Simulation summary

Compound & Symmetry & System & Theory & Mean Fermi velocity [×10⁵ m/s] \\
\hline
Nb$_2$Be$_{17}$ & R$\bar{3}$m & cell and coordinates from the r²SCAN meta-GGA & LAK & 6.23 \\